| Compound | Symmetry | Case | Method | Remark | Average electron effective mass [mₑ] |
|---|---|---|---|---|---|
| Sr₂ZnN₂ | I4/mmm, no. 139 | - | DFT-r2SCAN | doubtful | 0.37 |
| YScGaAl₃N₆ | C2, no. 5 | - | DFT (LDA) | doubtful | 0.44 |
| In3AsP2 | Cc | - | DFT-r2SCAN | - | 0.05 |
| Al₃GaTeSe₃ | Cm, no. 8 | - | DFT (LDA) | doubtful | 0.34 |
| In₂GaAl₂N₅ | Imm2, no. 44 | - | DFT (LDA) | - | 0.17 |
| hafnium germanate | Cmmm, no. 65 | - | DFT-PBEsol | - | 0.35 |
| Mo₂S₃Se | P2₁/m, no. 11 | 2D form, 2 layers thick | rev-vdW-DF2 | doubtful | 0.63 |
| SrCa3Pb2Ti2O12 | P-4 | - | DFT-PBEsol | - | 0.41 |
| Pb₂GeSi₃C₆ | P31m, no. 157 | - | DFT-PBE | - | 0.42 |
| Hf₂TeSO₁₀ | Pmc2₁, no. 26 | - | RPBE | - | 1.10 |
| Cd₃ZnTe₂S₂ | Cmm2, no. 35 | - | DFT (LDA) | - | 0.08 |
| Ba2SrPbF4Cl2I2 | Pm | - | PBE+D3(BJ) | doubtful | 1.13 |
| K3NaTe2O8 | P-3m1 | - | DFT-PBEsol | - | 0.53 |
| GaAl₅PSb₂As₃ | Pm, no. 6 | - | DFT-PBE | - | 0.11 |
| In2Ga3AsN4 | P1 | - | DFT-r2SCAN | - | 0.07 |
| Mg₆SbPAs₂ | Fmm2, no. 42 | - | PBE+D3(BJ) | - | 0.13 |